Calculated properties

| Formula | Symmetry | Case | Functional | Mean atomic volume [Å³ per atom] |
|---|---|---|---|---|
| V3Li3S5Se | Cm | (001) plane strained biaxially by -1.5% | PET-OMAD-S (machine-learned potential) | 14 |